When SiI adsorbed on Si-terminated NiSi2(111) is calculated with rev-vdW-DF2, the d_min(Si_ads-Si_surf) is 2.44 Å, the nearest surface Ni distance from adsorbate Si is 2.50 Å, the nearest surface Si distance from adsorbate I is 2.79 Å and the d_Si–I of the adsorbed species is 2.71 Å.
When cyclo[CH(SiCl)CHCHCHCH] adsorbed on Si-terminated ZrSi2(021) (axes c < a < b) is calculated with rev-vdW-DF2, the d_min(Si_ads-Si_surf) is 2.39 Å, the nearest surface Zr distance from adsorbate Si is 2.84 Å, the nearest surface Si distance from adsorbate C is 1.97 Å, the d_Cl–Si of the adsorbed species is 2.11 Å, the d_Si–C of the adsorbed species is 1.94 Å and the longest C–C bond in the adsorbed species is 1.56 Å.
When SiH3SiH2SiH2 adsorbed on Si-terminated C54-TiSi2(111) precovered with 8.8 Br per nm² (1.36 nm² cell) is calculated with rev-vdW-DF2 (remark: the surface itself rearranges; the layer rearranges into a higher form than its reference, and a lower one may exist; the layer has a lower arrangement that the search missed; the search may have missed a lower arrangement of the layer; may include a further rebuilding of the surface; the layer is metastable), the d_min(Si_ads-Si_surf) is 2.38 Å, the longest Si-H bond length in the adsorbate is 1.50 Å and the longest Si–Si bond in the adsorbed species is 2.36 Å.
When SiH3SiH adsorbed on Si-terminated NbSi2(10-12) is calculated with rev-vdW-DF2, the d_min(Si_ads-Si_surf) is 2.30 Å, the nearest surface Nb distance from adsorbate Si is 2.64 Å, the nearest surface Nb distance from adsorbate H is 1.89 Å, the longest Si-H bond length in the adsorbate is 1.73 Å and the adsorbate Si–Si bond length is 2.48 Å.
We ran rev-vdW-DF2 on SiH adsorbed on Ni/Si-terminated NiSi(111) and found that its d_min(Si_ads-Si_surf) is 2.37 Å, its nearest surface Ni distance from adsorbate Si is 2.50 Å and its d_Si–H of the adsorbed species is 1.50 Å.
When SiH₃ adsorbed on Ir(111) with an Si precoverage of 7.8 nm⁻² (1.03 nm² cell) is calculated with rev-vdW-DF2, the d_min(Si_ads-Si_surf) is 2.35 Å and the d_Si–H of the adsorbed species is 1.49 Å.
We ran rev-vdW-DF2 on cyclo[CH(SiH)CHCHCHCH] adsorbed on Si-terminated tetragonal MoSi2(112) (remark: the surface itself rearranges) and found that its d_min(Si_ads-Si_surf) is 2.35 Å, its nearest surface Mo distance from adsorbate Si is 2.60 Å, its nearest surface Si distance from adsorbate C is 1.95 Å, its d_Si–H of the adsorbed species is 1.51 Å, its d_Si–C of the adsorbed species is 1.95 Å and its longest C–C bond in the adsorbed species is 1.56 Å.
We ran rev-vdW-DF2 on SiHCl* on ScSi(010) (Sc/Si termination, cell with c < a < b) (remark: some starts fell apart, so it may be short-lived) and found that its d_min(Si_ads-Si_surf) is 2.46 Å, its nearest surface Sc distance from adsorbate Si is 2.86 Å, its nearest surface Sc distance from adsorbate H is 2.25 Å, its d_Si–H of the adsorbed species is 1.65 Å and its d_Si–Cl of the adsorbed species is 2.20 Å.
We ran rev-vdW-DF2 on SiBrCl₂ adsorbed on the Si-terminated (112) surface of tetragonal WSi₂ (remark: some starts fell apart, so it may be short-lived) and found that its d_min(Si_ads-Si_surf) is 2.34 Å, its d_Cl–Si of the adsorbed species is 2.07 Å and its d_Si–Br of the adsorbed species is 2.24 Å.
When SiICH3 adsorbed on Si-terminated TiSi(210) (axes b < c < a) is calculated with rev-vdW-DF2 (remark: some starts fell apart, so it may be short-lived), the d_min(Si_ads-Si_surf) is 2.45 Å, the nearest surface Ti distance from adsorbate Si is 2.47 Å, the nearest surface Ti distance from adsorbate I is 2.85 Å, the d_C–H of the adsorbed species is 1.10 Å, the d_C–Si of the adsorbed species is 1.90 Å and the d_Si–I of the adsorbed species is 2.70 Å.
When SiClCH3 adsorbed on Si-terminated PtSi(011) (axes b < a < c) is calculated with rev-vdW-DF2, the d_min(Si_ads-Si_surf) is 2.46 Å, the nearest surface Pt distance from adsorbate Si is 2.48 Å, the d_C–H of the adsorbed species is 1.10 Å, the d_C–Si of the adsorbed species is 1.88 Å and the d_Si–Cl of the adsorbed species is 2.12 Å.
When SiF2 adsorbed on bare Si(100), with buckled dimers (p(2×2)) (coverage 0.85 per nm², intact) is calculated with r²SCAN+rVV10, the shortest bond from adsorbed Si to substrate Si is 2.39 Å and the largest change in Si–F bond distance upon adsorption is -0.011 Å.
When SiH₃SiH₂(ads) on HfSi(210) (Si-term., b < c < a) is calculated with rev-vdW-DF2, the d_min(Si_ads-Si_surf) is 2.37 Å, the nearest surface Hf distance from adsorbate Si is 2.69 Å, the nearest surface Hf distance from adsorbate H is 2.00 Å, the longest Si-H bond length in the adsorbate is 1.64 Å and the adsorbate Si–Si bond length is 2.59 Å.
When SiH3SiH2SiH2 adsorbed on Si-terminated CoSi2(111) precovered with 6.3 CH2CHCH2 per nm² (1.12 nm² cell) is calculated with rev-vdW-DF2 (remark: the surface itself rearranges; the layer rearranges into a higher form than its reference, and a lower one may exist; an adsorbed state may be short-lived; the search may have missed a lower arrangement of the layer), the d_min(Si_ads-Si_surf) is 2.28 Å, the nearest surface Co distance from adsorbate Si is 2.55 Å, the nearest surface Co distance from adsorbate H is 1.61 Å, the longest Si-H bond length in the adsorbate is 1.66 Å and the longest Si–Si bond in the adsorbed species is 2.38 Å.